Simulation summary

Calculations on a Sc3RhNi2(110) slab (P4/mmm) (4.4 Å slab) with DFT-PBEsol (remark: doubtful) yield a near-Fermi-level density of states (DOS, window half-width ≈ 0.2 eV) of 0.714 states/eV per atom.
With DFT-r2SCAN, we obtain for a (110) film of BaZn (thickness of about 11 Å, with substitution of the outermost Ba by Ca) a near-Fermi-level density of states (DOS, window half-width ≈ 0.2 eV) of 0.779 states/eV per atom.
Calculations on a MgScGa(100) slab (Pnma) (13.0 Å slab) with DFT-PBEsol yield a near-Fermi-level density of states (DOS, window half-width ≈ 0.2 eV) of 0.597 states/eV per atom.
Calculations on the (11-20) surface of CoAl3 (P-3m1) (8.4 Å film) with BLYP yield a near-Fermi-level density of states (DOS, window half-width ≈ 0.2 eV) of 0.698 states/eV per atom, a spin polarization P close to the Fermi level of -18.00 % and a largest local spin magnetic moment μ_spin of 0.817 μB.
Calculations on Mg3TiNi4 (P4/mmm) with AM05 yield a near-Fermi-level density of states (DOS, window half-width ≈ 0.2 eV) of 0.680 states/eV per atom.
With DFT-PBEsol, we obtain for the (010) surface of Ba3Ag5 (Cmcm) (11.6 Å film) (remark: doubtful) a near-Fermi-level density of states (DOS, window half-width ≈ 0.2 eV) of 0.515 states/eV per atom.
With DFT-HSE06, we obtain for YScAu2Ga2 (P-3m1) a near-Fermi-level density of states (DOS, window half-width ≈ 0.2 eV) of 0.282 states/eV per atom.
Calculations on a CrNi4(110) slab (I4/m) (7.8 Å slab) with DFT-r2SCAN yield a near-Fermi-level density of states (DOS, window half-width ≈ 0.2 eV) of 1.486 states/eV per atom.